transition-state theory on r²SCAN+rVV10 (no better than guessing on published processes) predicts that the initial uptake of pentakis(dimethylamido)tantalum after the inhibitor bis(dimethylamino)dimethylsilane (100 Pa; a full layer wherever it stays) on pristine Ru(0001) compared to a-SiO2 with a surface OH density of 4.1 per nm² (precursor at 10 Pa) (remark: this method missed its lab check on sticking probabilities; first steps on ideal surfaces, not a film's selectivity; one patch of a glass that a learned potential made; the slab has a lower form; this approach missed its lab check on selectivity; uptake on Ru(0001) may be too high; uptake on SiO2 may be too high) has a log10 of the uptake rate on Ru(0001) over that on SiO2 (150 °C) of -5.5, a log10 of the uptake rate on Ru(0001) over that on SiO2 (250 °C) of -4.5 and a log10 of the uptake rate on Ru(0001) over that on SiO2 (350 °C) of -3.8.